Simulation summary

gas-phase ion-pair formation e⁻ + In(dmae) → In⁺ + dmae⁻ + e⁻, dmae: 2-dimethylaminoethoxo / CCSD(T)//ωB97X-D3(BJ) (remark: not checked against measurements) / minimum energy thermochemically required for the reaction at 0 K 7.87 eV
gas-phase dissociative electron attachment e⁻ + tBuBr → CH3CBrCH3⁻ + CH3, parent molecule: tert-butyl bromide / CCSD(T)//ωB97X-D3(BJ) (remark: not checked against measurements) / minimum energy thermochemically required for the reaction at 0 K 2.99 eV
the gas-phase dissociative ionization e⁻ + TiF4(OMe2) → TiF3(OMe2)⁺ + F + 2 e⁻ / ωB97M-V//ωB97X-D3(BJ) (remark: not checked against measurements) / minimum energy thermochemically required for the reaction at 0 K 12.39 eV
electron-impact fragmentation of TiClBr2 gas into the cation TiClBr⁺ and the atomic anion Br⁻ / ωB97M-V//ωB97X-D3(BJ) (remark: not checked against measurements) / minimum energy thermochemically required for the reaction at 0 K 8.48 eV
gas-phase dissociative ionization e⁻ + EtNH2 → C2H5⁺ + NH2 + 2 e⁻, parent molecule: ethylamine / ωB97M-V//ωB97X-D3(BJ) / minimum energy thermochemically required for the reaction at 0 K 11.59 eV
electron-impact fragmentation of SnO(OH) gas into the cation Sn(OH)⁺ and the atomic anion O⁻ / B2GP-PLYP-D3(BJ)//ωB97X-D3(BJ) (remark: not checked against measurements) / minimum energy thermochemically required for the reaction at 0 K 8.74 eV
gas-phase ion-pair formation e⁻ + BH(NEt2) → B(NEt2)⁺ + H⁻ + e⁻ / CCSD(T)//ωB97X-D3(BJ) (remark: not checked against measurements) / minimum energy thermochemically required for the reaction at 0 K 10.23 eV
gas-phase dissociative electron attachment e⁻ + Ge(CH2SiMe3)Cl3 → Ge(CH2SiMe3)Cl2 + Cl⁻ / r2SCAN-D4//ωB97X-D3(BJ) (remark: not checked against measurements) / minimum energy thermochemically required for the reaction at 0 K 0.33 eV
gas-phase dissociative electron attachment e⁻ + InCl(NMe2)2 → InCl(NMe2)⁻ + NMe2 / ωB97M-V//ωB97X-D3(BJ) (remark: not checked against measurements) / minimum energy thermochemically required for the reaction at 0 K -0.32 eV
gas-phase dissociative ionization e⁻ + SnMe3(tBu) → SnMe2(tBu)⁺ + CH3 + 2 e⁻ / r2SCAN-D4//ωB97X-D3(BJ) (remark: not checked against measurements) / minimum energy thermochemically required for the reaction at 0 K 8.90 eV
gas-phase dissociative electron attachment e⁻ + AlMeI → AlI⁻ + CH3 / ωB97M-V//ωB97X-D3(BJ) (remark: not checked against measurements) / minimum energy thermochemically required for the reaction at 0 K 1.05 eV
gas-phase electron-impact dissociative ionization e + ReO2 → ReO⁺ + O + 2e / PBE0-D3(BJ)//ωB97X-D3(BJ) (remark: not checked against measurements; a ground state's spin is unsure) / minimum energy thermochemically required for the reaction at 0 K 15.11 eV
gas-phase dissociative ionization e⁻ + Ru(iPrCp) → Ru⁺ + iPrCp + 2 e⁻ / B2GP-PLYP-D3(BJ)//ωB97X-D3(BJ) (remark: not checked against measurements; an atom's spin-orbit lowering may be too small) / minimum energy thermochemically required for the reaction at 0 K 10.62 eV
gas-phase dissociative ionization e⁻ + Ni(CO)2(CNMe) → Ni(CO)(CNMe) + CO⁺ + 2 e⁻, CNMe: methyl isocyanide / PBE0-D3(BJ)//ωB97X-D3(BJ) (remark: not checked against measurements) / minimum energy thermochemically required for the reaction at 0 K 15.41 eV
gas-phase electron-impact dissociative ionization SiH2BrI + e⁻ → Br⁺ + SiH2I + 2e⁻ / PBE0-D3(BJ)//ωB97X-D3(BJ) (remark: not checked against measurements) / minimum energy thermochemically required for the reaction at 0 K 15.54 eV
gas-phase dissociative electron attachment e⁻ + HMe-amd → CH3NC(CH3)NH + CH3⁻, parent molecule: N,N'-dimethylacetamidine / ωB97M-V//ωB97X-D3(BJ) (remark: not checked against measurements) / minimum energy thermochemically required for the reaction at 0 K 3.31 eV
gas-phase dissociative electron attachment e⁻ + ZrF3(NMe2) → ZrF2(NMe2)⁻ + F / B2GP-PLYP-D3(BJ)//ωB97X-D3(BJ) (remark: not checked against measurements) / minimum energy thermochemically required for the reaction at 0 K 6.05 eV
electron-impact fragmentation of RhH(PF3)2 gas into the cation Rh(PF3)2⁺ and the atomic anion H⁻ / r2SCAN-D4//ωB97X-D3(BJ) (remark: not checked against measurements) / minimum energy thermochemically required for the reaction at 0 K 9.57 eV
the gas-phase dissociative electron attachment e⁻ + Co(SiCl3)(CO)4 → Co(CO)4⁻ + SiCl3 / B2GP-PLYP-D3(BJ)//ωB97X-D3(BJ) (remark: not checked against measurements; the double hybrid and the other functionals disagree) / minimum energy thermochemically required for the reaction at 0 K -1.95 eV
gas-phase electron-impact dissociative ionization NSi2H6 + e⁻ → H⁺ + SiH3NSiH2 + 2e⁻, parent molecule: disilylaminyl radical / B2GP-PLYP-D3(BJ)//ωB97X-D3(BJ) (remark: not checked against measurements) / minimum energy thermochemically required for the reaction at 0 K 15.18 eV
the gas-phase ion-pair formation e⁻ + NbO(OH)3 → NbO(OH)2⁺ + OH⁻ + e⁻ / B2GP-PLYP-D3(BJ)//ωB97X-D3(BJ) (remark: not checked against measurements) / minimum energy thermochemically required for the reaction at 0 K 10.94 eV
gas-phase electron-impact dissociative ionization NiFCl + e⁻ → Cl⁺ + NiF + 2e⁻ / r2SCAN-D4//ωB97X-D3(BJ) (remark: not checked against measurements; an electronic state is unsure) / minimum energy thermochemically required for the reaction at 0 K 17.55 eV
gas-phase dissociative electron attachment e⁻ + GeMe2(NMe2) → GeMe(NMe2) + CH3⁻ / r2SCAN-D4//ωB97X-D3(BJ) (remark: not checked against measurements) / minimum energy thermochemically required for the reaction at 0 K 1.56 eV
gas-phase ion-pair formation e⁻ + EtPO3H2 → CH3CHP(O)(OH)2⁺ (rearranged) + H⁻ + e⁻, parent molecule: ethylphosphonic acid / PBE0-D3(BJ)//ωB97X-D3(BJ) (remark: not checked against measurements) / minimum energy thermochemically required for the reaction at 0 K 9.92 eV